{"compound": "F-43m GaAs containing 6.9×10²⁰ cm⁻³ of Hg_Ga defects (3.12% of Ga sites)", "system": "periodic dopants in charge state q = 0, undoped lattice parameters from r2SCAN, w/o SOC", "method": "DFT (r2SCAN)", "remark": "not checked against measurements", "energy shift upon doping of the lowest component of the split valence band maximum [eV]": -0.646, "spectral weight w of the lowest-lying state split from the VB edge [%]": 9, "E_v(doped) − E_v(undoped) for the second-lowest sublevel of the split edge [eV]": 0.148, "second-lowest-sublevel spectral weight of the split valence band edge E_v [%]": 89}
{"compound": "wurtzite CdSe", "system": "point defect Ca_Cd", "method": "r2SCAN+rVV10", "Bader charge of the Ca atom in charge state 0 [e]": 1.49}
{"compound": "perovskite CaTiO₃ with 6 Ca replaced by Nd and 6 Ti by Al in a supercell of 8 formula units", "system": "single SQS, zero stress, space group Pm, pseudocubic axes a ≤ b ≤ c", "method": "r2SCAN+rVV10", "remark": "not checked against measurements", "a-axis length [angstrom]": 3.760, "unit cell parameter b [angstrom]": 3.770, "unit-cell edge length c [angstrom]": 3.775, "V_cell/Z [Å3]": 53.51, "average inter-octahedral bond angle at the shared anions [°]": 162.5, "largest departure of a unit-cell angle from 90° [°]": 0.2}
{"compound": "monoclinic HfO₂", "system": "In_Hf–Zr_Hf pair, charge 0, spin 1/2, about C1 symmetry, nucleus: Zr with 7 O at 2.02 to 2.27 Å, part of the defect, 3.87 Å from the atom with the most spin", "method": "r2SCAN on HSE06 geometries", "remark": "the isotropic part is numerically unsure by about 3 MHz; the isotropic part lacks core polarization; in a test radical the isotropic part was over 25% off the all-electron value", "⁹¹Zr isotropic hyperfine coupling constant [MHz]": 0.42}
{"compound": "polar Pca2₁ HfO₂ containing Lu on 6.25% of cation sites together with compensating O-site vacancies on 1.56% of O sites", "system": "Hf₃₀Lu₂O₆₃ SQS (one configuration), (111) film strained biaxially by 0%, collective polarization reversal, o-t-o path", "method": "DFT (PBEsol)", "remark": "the same calculation in r2SCAN+rVV10 missed its lab check; real films switch at far lower fields", "intrinsic E_c from the steepest slope of the path (forward) [MV/cm]": 14.8, "E_c (intrinsic, max. path slope, backward) [MV/cm]": 14.3}
{"compound": "SiMe3(NMe2) adsorbed on InP(100)-(2×2), ending in P dimers with one H each", "system": "molecularly adsorbed at 0.72 per nm²", "method": "RPBE-D3//r2SCAN+rVV10", "remark": "not checked against measurements", "adsorption energy E_ads (negative = exothermic) [eV]": -0.65}
{"compound": "amorphous Ga-Zn-O with Ga:Zn = 1:2", "system": "O atom (bonded to 2 Ga and 1 Zn; 3.58 Å from the defect) at interstitial H (charge -1; as a hydroxyl; nearest metals Zn at 2.4 Å, Zn at 2.5 Å, Zn at 2.6 Å, Zn at 2.6 Å and Ga at 3.2 Å)", "method": "LAK on r2SCAN geometries", "remark": "such values missed their lab check; a learned potential made the glass; metals trap two of the electrons, and in HSE06 such forms are almost never as stable as charge +1; includes a lasting rearrangement of the glass", "¹⁷O QCC (C_Q) [MHz]": 4.24}
{"compound": "AlH₃(N(CH₃)₃) adsorbate on the Al,Co-terminated CoAl(110) slab bearing 3.3 preadsorbed PF₃ per nm²", "system": "surface cell area 0.91 nm²", "method": "rev-vdW-DF2", "remark": "this method missed its lab check on clean surfaces", "E_ads (negative if bound) [eV]": -3.43}
{"compound": "2H-AlN", "system": "point defect Ru_Al, charge +2, spin 1/2, about Cs symmetry, nucleus: Al with 4 N at 1.86 to 1.96 Å, 3.18 Å from the atom with the most spin, mean of 2 alike", "method": "DD-PBE0 on HSE06 geometries", "²⁷Al C_Q [MHz]": 8.44, "atomic spin population (Voronoi partitioning) [electrons]": 0.008}
{"compound": "polar orthorhombic (Pca21) ZrO2 with La on 3.12% of the cation sites and Cl on 1.56% of the anion sites", "system": "stress-free, one quasi-random Zr31LaO63Cl cell, uniform polarization reversal through the tetragonal structure", "method": "DFT (PBEsol)", "remark": "not checked against measurements", "polarisation switching barrier [meV per formula unit]": 52.3, "total energy change on polarization reversal with the dopant configuration frozen [meV per formula unit]": 10.5, "½ΔP on switching, c-axis component [μC/cm²]": 52.5}
{"compound": "aqueous-phase scission of the silicon–oxygen bond in SiF₃-OSiH₃ (a molecular model for SiO₂) by the F⁻ ion", "system": "etchant 1 mol dm⁻³, 1 additional explicit solvent water, associative mechanism", "method": "ωB97M-V/SMD//B3LYP-D4", "remark": "this method missed its lab check; with so few waters the separated reactants lie too high, so the etchant seems too reactive", "ΔG‡ of TS4 (Si–O bond scission) measured from the separated reactants at 25 °C [kJ mol⁻¹]": -36.9, "ΔG(separated reactants → product complex) at 25 °C [kJ mol⁻¹]": -65.7}
{"compound": "Si–N bond cleavage in the silicon nitride cluster model Si(NH₂)₃-N(SiH₃)₂ by HF with H₃PO₄ in aqueous solution", "system": "3 additional explicit waters, 1 M preassociated etchant, second alternative path, associative mechanism", "method": "LC-ωPBE-D3(BJ)/SMD//B3LYP-D4", "remark": "this method missed its lab check; rough, as a constrained structure stands in for a saddle; ωB97M-V's Si-N barriers are far below those from measured etch rates", "free energy of activation ΔG_act (25 °C, max. rise from reactants or any prior minimum) [kJ mol⁻¹]": 113.6}
{"compound": "ZnS", "space_group": "F-43m", "system": "Li on Zn's site at the perfect screw dislocation, Burgers vector 1/2⟨110⟩, line along ⟨110⟩, core structure: shuffle set, in the middle of a six-membered ring, one defect per 15.2 Å of line", "method": "DFT (r2SCAN)", "nearest-neighbor distance of Li at the dislocation core, charge state -1 [angstrom]": 2.44, "q_Löwdin(Li) at the dislocation core, defect charge q = -1 [e]": 0.62, "distance r from the core center, most stable site, charge state -1 [angstrom]": 1.6, "Voronoi excess volume, before segregation, of its most favourable core site at charge -1 [%]": 0.8}
{"compound": "antipolar orthorhombic (Pbca) HfO2 with Al on 6.25% of the cation sites and W on 3.12% of the cation sites", "system": "stress-free, one quasi-random Hf29Al2WO64 cell", "method": "r2SCAN+rVV10", "ECN of Al": 5.4, "mean bond length around Al [angstrom]": 1.963, "ECN of Hf": 6.8, "mean bond length around Hf [angstrom]": 2.130, "ECN of W": 6.5, "mean bond length around W [angstrom]": 1.970}
{"compound": "amorphous In-Ga oxide (In:Ga = 1:1)", "system": "O atom (bonded to 3 Ga; 2.45 Å from the defect) at interstitial H (charge -1; as H on metal; nearest metals Ga at 1.7 Å, In at 1.8 Å, Ga at 2.7 Å, In at 3.1 Å and Ga at 3.3 Å)", "method": "DFT (r2SCAN)", "remark": "not checked against measurements; a learned potential made the glass; usually not the lowest form at this charge; includes a lasting rearrangement of the glass; without the cell's charged background, about 0.2 eV higher per unit of positive charge; with the core hole its sign may differ", "ΔE_B(O 1s, initial state) with respect to the pristine-film O average [eV]": 0.41, "defect-induced initial-state shift in the O 1s binding energy of the same atom [eV]": 0.02}
{"compound": "hydroxylated α-Al₂O₃(0001) surface with 15.3 bridging OH groups per nm²", "system": "C atom (in a molecule with no bond to the surface; bonded to 3 H and C; one of 3 alike) of intact adsorbed tBuCOOH, surface concentration Γ = 0.73 nm⁻²", "method": "HSE06 ΔSCF on r2SCAN+rVV10 geometries", "remark": "not checked against measurements", "core-level C 1s binding-energy shift (relative to C bonded to 3 H and C in gaseous tBuCOOH, a mean over 3 such atoms) [eV]": -0.84}
{"compound": "amorphous 2:1:3 indium-gallium-zinc oxide", "system": "Ga atom (bonded to 5 O; to 4 O without the defect; 2.87 Å from the defect) at interstitial H (charge +1; as a hydroxyl; nearest metals Zn at 2.6 Å, Ga at 2.8 Å, In at 2.8 Å, In at 2.8 Å and Ga at 2.9 Å)", "method": "HSE06 on r2SCAN geometries", "remark": "such values missed their lab check; a learned potential made the glass; includes a lasting rearrangement of the glass", "C_Q(⁷¹Ga) [MHz]": 22.1}
{"compound": "Mo Σ5 (001) twist GB (bcc) with Sn", "system": "solute on the Mo site 1.7 Å away from the interface plane, boundary area of 0.99 nm² per solute atom", "method": "DFT (r2SCAN)", "remark": "this method missed its lab check", "dopant or impurity segregation energy, bulk Mo substitutional site as zero (negative if trapped) [eV]": -0.58}
{"compound": "fragmentation of surface-bound Al(N(CH₃)₂)F₂ into AlF₂ and N(CH₃)₂ adsorbates on the aluminum-terminated (101̄1) facet of Ni₂Al₃", "method": "optB88-vdW//rev-vdW-DF2", "remark": "this method puts whole depositions too far uphill", "ΔE_r (each adsorbed species calculated separately) [eV]": 0.45}
{"compound": "C", "space_group": "Fd-3m", "system": "Hg on C's site, charge +1, spin 3/2, about Td symmetry, nucleus: C with 4 C at 1.52 to 1.55 Å, 2.27 Å from the atom with the most spin, mean of 12 alike", "method": "hybrid DFT (HSE06)", "isotropic ¹³C hyperfine coupling constant [MHz]": 10.5, "¹³C anisotropic hyperfine parameter b (A∥ = a + 2b) [MHz]": 1.71, "atomic spin population (Voronoi partitioning) [electrons]": 0.037, "s-orbital spin population in the atom's PAW sphere [electrons]": 0.005, "site-projected net spin of p character (PAW sphere) [electrons]": 0.024}
{"compound": "organosilicate glass (SiCOH) with 25% of its bridges as Si-CH₂-Si (Si₃₂C₁₆O₄₈H₃₂ model)", "system": "reaction Si-C + H2S → Si-SH + H-C of one molecule with one Si-C bond, single typical site: bond length 1.84 Å, Si under attack with 3 O and 1 C neighbors, departing C with 2 H and 2 Si neighbors and angles to the bond of 110°, 110° and 110°", "method": "r2SCAN on r2SCAN+rVV10 geometries", "remark": "not checked against measurements; the glass is a bond-switching model", "E(pre-reaction complex) − E(empty glass) − E(free molecule) [eV]": -0.24}
{"compound": "the reaction CH2CCHC* → CHCCHC* + H* on Ir(100)", "method": "RPBE//rev-vdW-DF2", "activation energy (E_a) relative to the adsorbed reactant state [eV]": 0.14}
{"compound": "amorphous 5:1:3 indium-gallium-zinc oxide", "system": "Zn atom (neighbours O at 1.90, 1.91, 2.02 and 2.04 Å; nearest metal Zn at 2.86 Å; 2.56 Å from the defect) at interstitial H (charge +1; as a hydroxyl; nearest metals Zn at 2.3 Å, Zn at 2.4 Å, Zn at 2.6 Å, In at 2.8 Å and Zn at 3.0 Å)", "method": "DFT (r2SCAN)", "remark": "not checked against measurements; a learned potential made the glass; without the cell's charged background, about 0.2 eV higher per unit of positive charge; with the core hole its sign may differ", "ΔE_B(Zn 1s, initial state) with respect to the pristine-film Zn average [eV]": 0.14, "defect-induced initial-state shift in the Zn 1s binding energy of the same atom [eV]": 0.39}
{"compound": "the reaction ScCp2* + H* → Sc(Cp)* + CpH* on Sc/Si-terminated ScSi(010) (axes c < a < b)", "method": "RPBE//rev-vdW-DF2", "remark": "the path's real top is probably higher; only an estimate, as no saddle converged", "barrier height from the separately adsorbed reactants [eV]": 2.44}
{"compound": "adsorbate-free GaN(101̄0)", "system": "ordered monolayer of the sulfonic acid C18H38O3S (R-SO3H → RSO3* + H*, R = octadecyl, H* on a surface anion), Γ = 4.06 molecules nm⁻², 2/cell", "method": "r2SCAN+rVV10 on rev-vdW-DF2 geometries", "remark": "this kind of calculation missed its lab check; such changes were mostly too negative", "surface-dipole contribution to the work function change on coating (vacuum-level step, no band bending) [eV]": -0.02}
{"compound": "Ni₃Al", "space_group": "Pm3̄m", "system": "Nᵢ diffusion, p(N₂) = 1 bar, dilute-solution approximation, compound formation neglected", "method": "r2SCAN+rVV10 + harmonic transition-state theory on rescaled r2SCAN geometries and vibrations", "remark": "not checked against measurements; run without spin, though r2SCAN would give the crystal moments", "log₁₀[Φ/(atoms m⁻¹ s⁻¹)] at 400 °C": 3.7, "log₁₀[Φ/(atoms m⁻¹ s⁻¹)] at 800 °C": 9.3}
{"compound": "a-SiO₂ with 4.1 surface OH sites per nm²", "system": "band of the Hf-O stretch of O bonded to C and Hf (mixed with the O-C stretch of CH3 bonded to O; one mode per cell) at the reacting site after the step O-H* + O-Hf(OMe)3* → (O)2Hf(OMe)2* + MeOH (earlier: Hf(OMe)4 monomer binds at O-H and loses OMe as MeOH), cell area 1.5 nm²", "method": "r2SCAN+rVV10", "remark": "such values missed their lab check in r2SCAN+rVV10; one small patch, and a learned potential made the glass; the product may have lower forms", "band position (harmonic approximation) [cm-1]": 536, "harmonic wavenumber after deuteration (H → D) [cm-1]": 509}
{"compound": "BAs", "space_group": "F4̄3m", "system": "Sc substituting for B at the (111) coherent twin boundary, rotation twin, q = 0, ΔE = E(defect at twin) − E(defect in bulk)", "method": "HSE06 on r2SCAN geometries (VASP)", "remark": "not checked against measurements; a lower structure may be missing", "site energy at 1.1 Å from the fault center toward the anion face (hexagonal stacking) [eV]": 0.076, "segregation energy in a cubic-stacked layer 1.7 Å from the fault centre towards the cation face [eV]": -0.133}
{"compound": "Zn(C₂H₅)* dissociation into Zn* and C₂H₅* on Pt(111)", "method": "harmonic transition-state theory on r2SCAN+rVV10//rev-vdW-DF2", "remark": "the same calculation in rev-vdW-DF2 missed its lab check on barriers; no saddle, as the path falls straight to the products", "log10 k_f(200 °C) in s⁻¹": 10.8, "log10 k_f(300 °C) in s⁻¹": 10.9, "log10 k_f(400 °C) in s⁻¹": 10.9, "log₁₀(k_−1/s⁻¹), reverse step, per site with θ = 1 for each reacting adsorbate, T = 300 °C": 8.3}
{"compound": "bare amorphous InGaZnO4", "system": "surface Ga atom (bonded to 3 O, and to N of the adsorbate; 2.6 Å below the adsorbate-free surface's top heavy atom) beside the adsorbed product of the step Hf(NMe2)3* → Hf(NMe2)2* + NMe2* (earlier: Hf(NMe2)4 dissociates at its bond to NMe2), coverage 0.86 per nm²", "method": "PBEsol ΔSCF on r2SCAN+rVV10 geometries", "remark": "its lab check passed, but had no case like this; one small patch, and a learned potential made the glass; its calibration, in a metal, may not carry over; the product may have lower forms", "E_B(Ga 2p3/2) (adsorbate-free surface E_vac = 0, calibrated to one experimental line) [eV]": 1123.00}
{"compound": "SiHCl₃ on CO-covered, Si-terminated NiSi₂(111) (CO coverage 7.8 nm⁻²)", "system": "surface cell area 1.15 nm²", "method": "r2SCAN+rVV10//rev-vdW-DF2", "remark": "the same calculation in rev-vdW-DF2 missed its lab check on clean surfaces; the surface itself rearranges; the layer rearranges into a lower form than its reference; the layer is metastable", "E_ads (negative if bound) [eV]": -0.47, "change in adsorption energy relative to the clean surface (positive = weaker binding) [eV]": -0.06}
{"compound": "SnF₄ (001) surface", "system": "reaction Sn* + 4 F* + 2 CF3COOH(g) → Sn vacancy + SnF2(CF3COO)2(g) + 2 HF(g) at a top Sn atom (originally bonded to 6 F), 1.65 nm² surface cell", "method": "r2SCAN+rVV10", "remark": "this method missed its lab check on which materials etch", "overall reaction energy per removed atom [eV]": 4.22}